Simulation summary

| crystal | space group | system | method | remark | result |
|---|---|---|---|---|---|
| V$_{5}$Ir | Cmmm, No. 65 | - | DFT-HSE06 | doubtful: it includes the strain energy of another functional's geometry | formation energy -0.41 eV per atom |
| ordered Mg$_{0.5}$Hg$_{0.5}$Te | I$\bar{4}$2d, No. 122 | (110) face, d$_{slab}$ = 11.4 Å | DFT (LDA) | - | calculated band gap 1.31 eV |
| Ca2Tl2S2BrCl | Pm | - | r2SCAN+rVV10 | - | volume 28.4 Å³ per atom |
| Ti$_{2}$GaN MAX phase | - | substitutional Sn on the Ti site ($\mathrm{Sn_{Ti}}$), site fraction 1/16 | r2SCAN+SOC | - | substitution energy 4.67 eV |
| Mg$_{2}$ScPd | F$\bar{4}$3m, No. 216 | (110) face, d$_{slab}$ = 4.7 Å | r2SCAN+rVV10 | doubtful: it includes the strain energy of another functional's geometry | surface energy 1.15 J/m² |
| La$_{3}$ScO$_{6}$ | Amm2, No. 38 | (010) face, d$_{slab}$ = 18.7 Å | optPBE-vdW | - | ionization energy 4.96 eV |
| ordered Mg$_{0.25}$Zn$_{0.75}$O | - | (100) thin film, ≈11 Å thick, Zn → Sn substitution at the outermost Zn sites | WC | - | electron affinity 2.95 eV |
| Ga$_{6}$PAs$_{5}$ | P$\bar{4}$m2, No. 115 | neutral vacant Ga site ($\mathrm{Va_{Ga}}$) (site 2 of 3), 24-atom host supercell | DFT-r2SCAN | - | calculated widest gap near the Fermi level 0.982 eV; calculated gap between filled and empty levels 0.000 eV |
| Mg$_{3}$Rh$_{2}$Cu | P4/mmm, No. 123 | - | PET-OMAD-S (machine-learned potential) | without LO-TO splitting | highest zone-center phonon 334 cm⁻¹ |
| La2Sc2Ge2N | I4/mmm | neutral Ge-on-Sc antisite, 35-atom cell, from the pure elements | r2SCAN+SOC | doubtful: it includes the strain energy of another functional's geometry | formation energy 3.36 eV |
| TaWCN | P-6m2 | neutral Ta vacancy, 32-atom cell | DFT-r2SCAN | - | mean outward shift of the defect site's first shell of neighbours 0.060 Å; largest shift of a host atom 0.105 Å |
| YTiNbIr$_{2}$ | I$\bar{4}$m2, No. 119 | (100) face, d$_{slab}$ = 4.3 Å | DFT-HSE06 | - | calculated band gap 0.00 eV |
| KMnF$_{3}$ | P2$_{1}$/m, No. 11 | (100) face, d$_{slab}$ = 8.8 Å | DFT-PBEsol | not the ground state | magnetic moment 1.00 μB per atom |
| AlBNP | Pmc2$_{1}$, No. 26 | substitutional Ge on the B site ($\mathrm{Ge_{B}}$), site fraction 1/8 | DFT-HSE06 | doubtful: it includes the strain energy of another functional's geometry | substitution energy 2.48 eV |
| Mn$_{3}$GaC | R$\bar{3}$m, No. 166 | substitutional Si on the Ga site ($\mathrm{Si_{Ga}}$), site fraction 1/7 | DFT-r2SCAN | - | density of states within about 0.4 eV of the Fermi level 0.517 states/eV per atom; spin polarisation near the Fermi level -32.23 %; net spin moment of the cell 67 μB; largest spin moment on one atom 3.115 μB |
| ordered In$_{0.5}$Ga$_{0.5}$As | I$\bar{4}$2d, No. 122 | (110) face, d$_{slab}$ = 8.3 Å | HSEsol | doubtful: it includes the strain energy of another functional's geometry | surface energy 0.67 J/m² |